compound	space group	system	theory	remark	result
−2%-strained surface of H3C–Si–O–Si–F dimers	-	-	PBE	-	strain and steric energy penalty 0.20 eV per dimer; ionization energy 4.72 eV
PdAgSn2	P-3m1	-	r2SCAN	-	calculated density 8.69 g cm⁻³; signed distance to the hull of all other phases (positive above) 46 meV/atom; cohesive energy 3.56 eV/atom; N(E_F) 0.34 per eV per atom
NiCuBa2N2	P21/c	-	r2SCAN	-	calculated density 5.68 g cm⁻³; cohesive energy 4.21 eV/atom; N(E_F) 0.38 per eV per atom
In3Y2Ba	P4/mmm	-	PBE	-	formation energy -0.47 eV/atom
TiNF	P4/nmm	-	r2SCAN+rVV10	-	net magnetic moment μ 0.00 Bohr magnetons per atom
L21 SnCuRh2(110) surface	-	-	PBE	-	work function Φ 4.68 eV
Al4Th3	Immm	-	r2SCAN	-	maximum atomic magnetic moment μ_max 0.18 μ_B; saturation magnetic polarisation J_s 0.07 T; magnitude of the spin polarisation of the Fermi-level density of states 9 %; energy of the lowest non-ferromagnetic order relative to the ferromagnetic state 18.4 meV per magnetic atom
Cs3Bi	Fm-3m	-	HSE06	-	theoretical minimum direct energy gap 1.40 eV
PtReSc2(311) surface	Fm-3m	a different cut	r2SCAN+rVV10	-	surface energy per unit area 1.96 J/m2
GaLaSi(112) surface	I41md	-	r2SCAN	-	surface energy per unit area 0.92 J/m2
DyRbO2	R-3m	-	r2SCAN	-	formation energy -2.98 eV/atom
W–6Os strained −1% glide, +1% normal	-	-	VASP (PBE) with frozen cores	counted from the easy core	energy of the hard dislocation core 134 meV per b